At the HSE06 hybrid DFT level, MgSnP2 (space group P21/c, monoclinic) shows a calculated band gap Eg of 1.6 eV.
At the r2SCAN meta-GGA level, YSbSe (space group P4/nmm) shows a calculated band gap Eg of 0.0 eV.
At the r2SCAN meta-GGA level, LaMoGa (space group Pmmn, orthorhombic) shows a calculated band gap Eg of 0.0 eV.
According to r2SCAN+U, TlRuO4 (space group P21/c, monoclinic) has a calculated band gap Eg of 1.2 eV.
At the HSE06 hybrid DFT level, AlPO4 (space group R3m, rhombohedral) shows a calculated band gap Eg of 7.0 eV. In experiments on AlPO4 (phase not stated), the optical gap is 8.1 eV.
According to HSE06 hybrid DFT, Mn2AlO5(OH) (space group Pmn21, orthorhombic) has a calculated band gap Eg of 2.6 eV.
According to r2SCAN+rVV10, Bi2O3 (space group Cm, monoclinic) has a calculated band gap Eg of 2.2 eV. Measurements on Bi2O3 (phase not stated) find a band gap of 2.8 eV (n-type).
At the HSE06 hybrid DFT level, RbBC8 (space group Ama2) shows a calculated band gap Eg of 0.2 eV.
According to G0W0 with spin-orbit coupling, ordered InAs0.75P0.25 (space group P-43m, cubic) has a calculated band gap Eg of 0.5 eV.
According to r2SCAN meta-GGA, LaYMo2N6 (space group Pc, monoclinic) has a calculated band gap Eg of 1.4 eV.
At the G0W0 with spin-orbit coupling level, OsSbTe (space group Pbca, orthorhombic) shows a calculated band gap Eg of 0.8 eV.
At the r2SCAN+U level, Ca3MnAsF5 (space group P63mc, hexagonal) shows a calculated band gap Eg of 2.0 eV.
According to r2SCAN+U, Cu2FeAlO5 (space group P2/c, monoclinic) has a calculated band gap Eg of 0.6 eV.
At the r2SCAN meta-GGA level, La2CuSiN4 (space group P4mm, tetragonal) shows a calculated band gap Eg of 0.0 eV.
At the DFT (PBEsol) level, IrOs2O6 (space group P42/mnm) shows a calculated band gap Eg of 0.0 eV.
At the HSE06 hybrid DFT level, Li3MnO4 (space group Pmn21, orthorhombic) shows a calculated band gap Eg of 4.0 eV.
At the r2SCAN+rVV10 level, Al2RhSe5 (space group P21/c) shows a calculated band gap Eg of 0.0 eV.
At the r2SCAN+rVV10 level, Ag2ZnCoS3 (space group Ima2, orthorhombic) shows a calculated band gap Eg of 0.0 eV.
According to HSE06 hybrid DFT, CsClO4 (space group P4/ncc, tetragonal) has a calculated band gap Eg of 7.8 eV.
At the HSE06 hybrid DFT level, Ba3SiSe5 (space group P63mc, hexagonal) shows a calculated band gap Eg of 2.2 eV. Measurements on Ba3SiSe5 (orthorhombic, Pnma) find a band gap of 2.58 eV.
According to r2SCAN meta-GGA, Zn2GeO3 (space group P4/nmm, tetragonal) has a calculated band gap Eg of 1.3 eV.
At the HSE06 hybrid DFT level, GaBAs2 (space group I-42d, tetragonal) shows a calculated band gap Eg of 1.5 eV.
At the r2SCAN meta-GGA level, MgAl2RuO6 (space group R-3, rhombohedral) shows a calculated band gap Eg of 0.5 eV.
At the HSE06 hybrid DFT level, LiZnGaN2 (space group P63mc) shows a calculated band gap Eg of 1.5 eV.
According to HSE06 hybrid DFT, ScAl(OH)2F4 (space group Imma, orthorhombic) has a calculated band gap Eg of 7.2 eV.
According to r2SCAN+rVV10, Zn3HfS5 (space group Pmma, orthorhombic) has a calculated band gap Eg of 1.5 eV.
According to HSE06 hybrid DFT, Al6MoO12 (space group R-3, rhombohedral) has a calculated band gap Eg of 3.4 eV.
According to HSE06 hybrid DFT, Ba(BF4)2 (space group Fddd, orthorhombic) has a calculated band gap Eg of 10.3 eV.
According to r2SCAN meta-GGA, Ni3Pd (space group P63/mmc, hexagonal) has a calculated band gap Eg of 0.0 eV.
At the HSE06 hybrid DFT level, Lu2Pd3S6 (space group Im-3m, cubic) shows a calculated band gap Eg of 2.5 eV.
At the DD-r2SCANH level, CaC2 (space group C2/m, monoclinic) shows a calculated band gap Eg of 1.4 eV.
According to r2SCAN+U, Zn2Co3O8 (space group P63mc) has a calculated band gap Eg of 1.3 eV.